First-principles data

- system of one H atom and a single unsupported 1H-WS2 sheet without defects: rev-vdW-DF2 on r²SCAN+rVV10 geometries (remark: r2SCAN+rVV10 missed the one such barrier measured; bonds of the sheet break open; partly strain, at r2SCAN+rVV10's lattice constant) energy relative to the free atom (at the transition state for passing through) 0.36 eV, energy relative to ½ H2 (at the transition state for passing through) 2.78 eV
- one Cl atom on free-standing monolayer h-BN with a four-atom hole (one N and its three neighbours) whose 6 rim atoms are replaced by O: HSE06-D3(BJ) on r²SCAN+rVV10 geometries (remark: r2SCAN+rVV10 missed the one such barrier measured; partly strain, at r2SCAN+rVV10's lattice constant) energy relative to the free atom (at the transition state for passing through) 1.02 eV, energy relative to ½ Cl2 (at the transition state for passing through) 2.33 eV, energy relative to an adatom on the pristine sheet (at the transition state for passing through) 1.52 eV
- one Sc atom on suspended single-layer 1T-TiS2 with a closest-spaced pair of V_S, one per face: HSE06+rVV10 on r²SCAN+rVV10 geometries (remark: the same calculation in r2SCAN+rVV10 missed its lab check; the empty opening is metastable) energy relative to the free atom (at the transition state for passing through) -4.25 eV, energy relative to an adatom on the pristine sheet (at the transition state for passing through) 1.22 eV
- single V atom on freestanding 1T-TiS2 monolayer with one S vacancy in the top S layer: HSE06+rVV10 on r²SCAN+rVV10 geometries (remark: the same calculation in r2SCAN+rVV10 missed its lab check) energy relative to the free atom (at the transition state for passing through) -2.25 eV, energy relative to an adatom on the pristine sheet (at the transition state for passing through) 1.82 eV
- lone calcium atom on a free-standing one-layer 1H-WS2 membrane with a top-side S vacancy dimer: HSE06+rVV10 on r²SCAN+rVV10 geometries (remark: the same calculation in r2SCAN+rVV10 missed its lab check) energy relative to the free atom (at the transition state for passing through) 3.67 eV, energy relative to an adatom on the pristine sheet (at the transition state for passing through) 4.63 eV